When Cu substituting for Nb in NbS (space group P3m1) (1 in 18) is calculated with vdW-DF-cx, the DOS within ~0.4 eV of EF is 0.561 states/eV per atom.
When the Zr-V-W compound Zr2V3W (space group R-3m) is calculated with HSE, the DOS within ~0.4 eV of EF is 1.127 states/eV per atom.
When Ta-site Zr (Zr_Ta) in Sc-Ta-Fe compound ScTaFe4 (space group F-43m) (1-in-4 replacement) is calculated with GGA-PBEsol, the DOS within ~0.4 eV of EF is 0.943 states/eV per atom, the spin polarization around the Fermi energy is -7.82 %, the net spin magnetization integrated over the cell is 23 μB and the maximum site-projected spin moment is 1.706 μB.
We ran GGA-PBEsol on a neutral missing Ta atom (V_Ta) (site 2 of 2) in zirconium tantalum carbide Zr2Ta3C5 (space group I4/mmm) (supercell size: 50 atoms) and found that its DOS within ~0.4 eV of EF is 0.251 states/eV per atom.
We ran r2SCAN+SOC on sodium at the scandium position in Sc2C (space group No. 164) (sublattice concentration 1/18) and found that its DOS within ~0.4 eV of EF is 0.671 states/eV per atom.
When neutral O at an interstitial site (O_i) in Ca-Au compound CaAu2 (space group Imma) (supercell size: 24 atoms) is calculated with r²SCAN, the DOS within ~0.4 eV of EF is 0.275 states/eV per atom.
We ran vdW-DF-C09 on the Mg-Pd-Ga compound MgPdGa (space group I4mm) and found that its DOS within ~0.4 eV of EF is 0.283 states/eV per atom.
When a neutral missing Sc atom (V_Sc) in magnesium yttrium scandium selenide MgY3Sc3Se8 (space group R-3m) (supercell size: 30 atoms) is calculated with GGA-PBEsol, the DOS within ~0.4 eV of EF is 0.262 states/eV per atom.
We ran SOGGA on Zr-site Hf (Hf_Zr) (13-fold site) in iron zirconium silicide Fe2Zr3Si4 (space group C2/m) (1-in-9 replacement) and found that its DOS within ~0.4 eV of EF is 0.559 states/eV per atom.
We ran r²SCAN on Te-site I (I_Te) (site 2 of 2) in niobium telluride Nb2Te (space group C2/m) (1-in-12 replacement) and found that its DOS within ~0.4 eV of EF is 0.586 states/eV per atom.
When a neutral missing S atom (V_S) in zirconium sulfide Zr2S (space group P6_3/mmc) (supercell size: 24 atoms) is calculated with r2SCAN+SOC, the DOS within ~0.4 eV of EF is 0.560 states/eV per atom.
When the Ir-Nb-Sn compound Ir4NbSn7 (space group Fd-3m) (two solute atoms far from each other) is calculated with AM05 (remark: doubtful), the DOS within ~0.4 eV of EF is 0.445 states/eV per atom.
When the Zn-Ga-Al compound ZnGa3Al12 (space group P4/mmm) is calculated with SOGGA (remark: doubtful), the DOS within ~0.4 eV of EF is 0.422 states/eV per atom.
When a substitutional Ag impurity (Ag_W) (14-fold site) in A15 W (x_Ag = 6.25%) is calculated with optB86b-vdW, the DOS within ~0.4 eV of EF is 0.533 states/eV per atom.
When Pt-site Ir (Ir_Pt) (11-fold site) in platinum silicide Pt2Si (space group P31m) (1-in-18 replacement) is calculated with r²SCAN, the DOS within ~0.4 eV of EF is 0.234 states/eV per atom.
We ran r2SCAN-L on Ti-site Mn (Mn_Ti) in potassium titanium niobium oxide K2TiNbO6 (space group P4mm) (1-in-4 replacement) and found that its DOS within ~0.4 eV of EF is 0.201 states/eV per atom, its spin polarization around the Fermi energy is -17.69 %, its net spin magnetization integrated over the cell is 2.533 μB and its maximum site-projected spin moment is 0.736 μB.
When Ti2PtAl3 (space group P63/mmc) is calculated with HSE, the DOS within ~0.4 eV of EF is 0.326 states/eV per atom, the spin polarization around the Fermi energy is -10.60 % and the maximum site-projected spin moment is 1.214 μB.
We ran r2SCAN+SOC on the Sr-Cu-In-Sn compound Sr2Cu3InSn4 (space group C222) and found that its DOS within ~0.4 eV of EF is 0.294 states/eV per atom.
We ran GGA-PBEsol on Pt-site Ni (Ni_Pt) in iridium platinum germanide IrPtGe (space group F-43m) (1-in-8 replacement) and found that its DOS within ~0.4 eV of EF is 0.357 states/eV per atom.
When Se-site S (S_Se) (site 2 of 2) in Ge2SbSe3Y6 (space group P-1) (1-in-12 replacement) is calculated with HSE, the DOS within ~0.4 eV of EF is 0.187 states/eV per atom.
We ran GGA-PBEsol on Pt-site Ni (Ni_Pt) in La-Pt-Au-Ga compound LaPtAuGa2 (space group Cmme) (1-in-6 replacement) and found that its DOS within ~0.4 eV of EF is 0.597 states/eV per atom.
When the Fe-Co-Pd compound Fe6CoPd5 (space group Immm) is calculated with r²SCAN, the DOS within ~0.4 eV of EF is 0.681 states/eV per atom, the spin polarization around the Fermi energy is -65.36 % and the maximum site-projected spin moment is 3.274 μB.
When the Ba-Zn-Al compound BaZn3Al4 (space group P4/mmm) is calculated with GGA-PBEsol (remark: doubtful), the DOS within ~0.4 eV of EF is 0.347 states/eV per atom.
When the magnesium nickel indium germanide Mg3NiIn3Ge2 (space group P31m) is calculated with GAM, the DOS within ~0.4 eV of EF is 0.387 states/eV per atom.